DFT results

DFT-r2SCAN run on Ge1 Sb2 Ti5 (#140) finished: average phonon frequency of the Ti atoms = 214 cm^-1, average phonon frequency of the Ge atoms = 193 cm^-1, average phonon frequency of the Sb atoms = 143 cm^-1
DFT-r2SCAN run on Cu3 In3 O8 (#14) finished: dNN(Cu–O) = 1.83 Å, dNN(In–O) = 2.15 Å
DFT-r2SCAN run on In1 La3 Mn1 S7 (#173), at 300 K finished: lattice thermal conductivity (κl) along [100] = 1.1 W/m-K, phonon thermal conductivity along b = 1.1 W/m-K, LTC along the c-axis = 1.8 W/m-K
DFT-r2SCAN run on Ga2 Y1 (#191) (remark: without LO-TO splitting) finished: highest-frequency Γ mode without LO–TO splitting = 275 cm^-1
r2SCAN+U run on double perovskite NiMnSc2O6, at 300 K finished: phonon frequency below which 50% of the heat is carried = 80 cm^-1, phonon frequency below which 90% of the heat is carried = 289 cm^-1
r2SCAN+SOC run on Bi2Te3 (R3m), holes (remark: The undoped crystal's own electrons and holes change the coefficient by 10 μV/K or more up to 10¹⁸ per cm³ at 300 K, up to 10²⁰ at 600 K and up to 10²⁰ at 900 K, and the second set's often at heavier doping and lower temperature too. Those values, of which some even have their sign reversed, hang on the gap, and on giving electrons and holes the same relaxation time. r2SCAN usually makes a gap too narrow. HSE06 gives these bands a gap of 0.25 eV) finished: absolute Seebeck coefficient S(T = 300 K) at doping level N = 1e+18 cm⁻³ = 312 uV/K, absolute Seebeck coefficient S(T = 300 K) at doping level N = 1e+19 cm⁻³ = 352 uV/K, absolute Seebeck coefficient S(T = 300 K) at doping level N = 1e+20 cm⁻³ = 167 uV/K, absolute Seebeck coefficient S(T = 300 K) at doping level N = 1e+21 cm⁻³ = 76 uV/K
DFT-r2SCAN run on Ca2 Mo1 O6 Zn1 (#14) finished: Frohlich coupling strength for holes = 2.77, polaron binding energy Ep (holes) = 205 meV, mean polar LO phonon energy = 71 meV
r2SCAN+U run on Ba1 Mn2 O9 P2 (#5) finished: cV(298 K) = 0.524 J/(g K)
r2SCAN+rVV10 run on germanium monosulfide (#156), at 600 K finished: median group speed of heat-carrying modes in the direction of poorest heat conduction = 1.2 km s⁻¹, median lifetime of heat-carrying phonons along the direction of lowest thermal conductivity = 5.0 ps
DFT-r2SCAN run on Ba1 O6 Si1 Te1 (#163) finished: average second-order on-site IFC of Ba atoms = 96 N/m, average second-order on-site IFC of Si atoms = 445 N/m, average second-order on-site IFC of Te atoms = 804 N/m, average second-order on-site IFC of O atoms = 270 N/m
r2SCAN+rVV10 run on Cu2 Hg1 S2 Sn1 Te2 (#42) finished: average phonon frequency of the Cu atoms = 114 cm^-1, average phonon frequency of the Hg atoms = 57 cm^-1, average phonon frequency of the Sn atoms = 132 cm^-1, average phonon frequency of the Te atoms = 118 cm^-1, average phonon frequency of the S atoms = 234 cm^-1
DFT-r2SCAN run on Ca1 N1 (#12) finished: phonon contribution to the Helmholtz free energy (T = 50 K) = 59 meV/atom, phonon contribution to the Helmholtz free energy (T = 100 K) = 57 meV/atom, phonon contribution to the Helmholtz free energy (T = 200 K) = 48 meV/atom, phonon contribution to the Helmholtz free energy (T = 298 K) = 29 meV/atom, phonon contribution to the Helmholtz free energy (T = 600 K) = -65 meV/atom, phonon contribution to the Helmholtz free energy (T = 1000 K) = -247 meV/atom
DFT-r2SCAN run on Al1 Au1 S2 (#166), at 300 K finished: κL ∥ a (within one 100 nm grain) = 9.2 W/m-K, grain-interior phonon thermal conductivity parallel to b at 100 nm grain size = 9.2 W/m-K, intragranular κ_lat along the c axis (grain size 100 nm) = 9.6 W/m-K
HSE06+SOC run on pyrite-type platinum dibismuthide, electron transport finished: absolute Seebeck coefficient S(T = 900 K) at doping level N = 1e+18 cm⁻³ = 9 uV/K, absolute Seebeck coefficient S(T = 900 K) at doping level N = 1e+19 cm⁻³ = 9 uV/K, absolute Seebeck coefficient S(T = 900 K) at doping level N = 1e+20 cm⁻³ = 6 uV/K, absolute Seebeck coefficient S(T = 900 K) at doping level N = 1e+21 cm⁻³ = -32 uV/K
DFT-r2SCAN run on Mg1 O6 Pt1 Sr3 (#167), at 600 K finished: third-order force as a percentage of the second-order force for classical thermal displacements = 21, four-phonon percentage of the total scattering rate of heat-carrying phonons = 10, Wigner coherence term as a percentage of total κL = 20
r2SCAN+SOC run on IrAsSe (Pca21), electrons finished: absolute Seebeck coefficient S(T = 600 K) at doping level N = 1e+18 cm⁻³ = -545 uV/K, absolute Seebeck coefficient S(T = 600 K) at doping level N = 1e+19 cm⁻³ = -349 uV/K, absolute Seebeck coefficient S(T = 600 K) at doping level N = 1e+20 cm⁻³ = -171 uV/K, absolute Seebeck coefficient S(T = 600 K) at doping level N = 1e+21 cm⁻³ = -99 uV/K
r2SCAN+rVV10 run on CsLa2CuTeS3 (Cmcm) finished: rms atomic displacement of cesium per Cartesian direction at 0 K = 0.047 Å, rms atomic displacement of lanthanum per Cartesian direction at 0 K = 0.036 Å, rms atomic displacement of copper per Cartesian direction at 0 K = 0.059 Å, rms atomic displacement of tellurium per Cartesian direction at 0 K = 0.042 Å, rms atomic displacement of sulfur per Cartesian direction at 0 K = 0.053 Å
DFT-r2SCAN run on Ca1 O12 Pt2 Sr7 (#155) finished: mean atomic volume = 14.6 Å³/atom
DFT-r2SCAN run on germanium-III finished: rms atomic displacement of germanium per Cartesian direction at 0 K = 0.042 Å
r2SCAN+rVV10 run on Ni1 S5 Ta1 (#63), at 300 K (remark: metallic, and in good metals electrons carry most of the heat; the lattice part leaves out scattering by electrons, so may be too high) finished: lattice thermal conductivity (κl) along [100] = 24 W/m-K, phonon thermal conductivity along b = 2.6 W/m-K, LTC along the c-axis = 11 W/m-K
HSE06+SOC run on Li1 Mg2 Tl1 (#225), electron transport finished: absolute Seebeck coefficient S(T = 300 K) at doping level N = 1e+18 cm⁻³ = -7 uV/K, absolute Seebeck coefficient S(T = 300 K) at doping level N = 1e+19 cm⁻³ = -7 uV/K, absolute Seebeck coefficient S(T = 300 K) at doping level N = 1e+20 cm⁻³ = -7 uV/K, absolute Seebeck coefficient S(T = 300 K) at doping level N = 1e+21 cm⁻³ = -9 uV/K
r2SCAN and HSE06 run on beta-MnS (F-43m) finished: band center of the strongest IR absorption = 286 cm^-1, intensity of the strongest IR band = 519 km/mol, total infrared absorption intensity = 519 km/mol, highest polar LO phonon frequency = 349 cm^-1
r2SCAN+SOC run on Hg2P2O7·2H2O (P-1), electrons finished: maximum S²σ/τ at 300 K = 2.9 ×10¹⁰ W/(m K² s), maximum S²σ/τ at 600 K = 8.0 ×10¹⁰ W/(m K² s), maximum S²σ/τ at 900 K = 14 ×10¹⁰ W/(m K² s)
DFT-r2SCAN run on C1 N1 Ta2 (#123), Ta 4f core-level photoemission, reference: tantalum, in space group 229 finished: core-level binding energy referenced to the Fermi level = 23.89 eV, core-level binding energy shift = 2.29 eV, core-level binding energy shift due to initial-state effects = 2.25 eV, screening contribution to the core-level shift = 0.04 eV
DFT-r2SCAN run on Al1 Te2 Zr6 (#189) finished: rms atomic displacement of zirconium per Cartesian direction at 298 K = 0.081 Å, rms atomic displacement of aluminum per Cartesian direction at 298 K = 0.092 Å, rms atomic displacement of tellurium per Cartesian direction at 298 K = 0.077 Å
r2SCAN+SOC run on CuAu-ordered copper indium diselenide (remark: The undoped crystal's own electrons and holes change the coefficient by 10 μV/K or more up to 10¹⁹ per cm³ at 300 K, up to 10²⁰ at 600 K and up to 10²⁰ at 900 K, and the second set's often at heavier doping and lower temperature too. Those values, of which some even have their sign reversed, hang on the gap, and on giving electrons and holes the same relaxation time. r2SCAN usually makes a gap too narrow) finished: thermopower S (undoped, T = 300 K) = -70 uV/K, thermopower S (undoped, T = 600 K) = -63 uV/K, thermopower S (undoped, T = 900 K) = -55 uV/K
DFT-r2SCAN run on Ba2Cu2HfS5 (C2/m) finished: root-mean-square displacement of hafnium atoms along a at 298 K = 0.096 Å, r.m.s. amplitude of vibration of hafnium parallel to the b axis at 298 K = 0.096 Å, Hf c-axis RMS displacement at 298 K = 0.092 Å, root-mean-square displacement of sulfur atoms along a at 298 K = 0.094 Å, r.m.s. amplitude of vibration of sulfur parallel to the b axis at 298 K = 0.091 Å, S c-axis RMS displacement at 298 K = 0.093 Å
r2SCAN+rVV10 and r2SCAN run on Au1 Br1 F6 (#4) finished: band center of the strongest IR absorption = 485 cm^-1, intensity of the strongest IR band = 345 km/mol, total infrared absorption intensity = 1720 km/mol, highest polar LO phonon frequency = 659 cm^-1
DFT-r2SCAN run on scheelite-type rubidium perrhenate finished: Rb c-axis RMS displacement at 298 K = 0.143 Å, rms vibrational amplitude of rubidium in a direction perpendicular to c at 298 K = 0.154 Å, Re c-axis RMS displacement at 298 K = 0.140 Å, rms vibrational amplitude of rhenium in a direction perpendicular to c at 298 K = 0.132 Å, O c-axis RMS displacement at 298 K = 0.173 Å, rms vibrational amplitude of oxygen in a direction perpendicular to c at 298 K = 0.171 Å
DFT-r2SCAN run on NdTl (Pm-3m) finished: superconducting Tc at mu* = 0.10 in the absence of 4f moments = 0.00 K, superconducting Tc at mu* = 0.16 in the absence of 4f moments = 0.00 K
r2SCAN+U run on beta1-potassium hexafluorouranate(IV) (remark: without LO-TO splitting) finished: highest-frequency Γ mode without LO–TO splitting = 455 cm^-1
DFT-r2SCAN run on Hf(P2S6)2 (I41/a) finished: phonon cut-off frequency ν_max = 630 cm^-1, average phonon frequency = 275 cm^-1, ΘD from the first moment of the phonon DOS = 527 K, largest phonon band gap = 103 cm^-1, zero-point energy = 51.1 meV/atom, cV(298 K) = 0.516 J/(g K)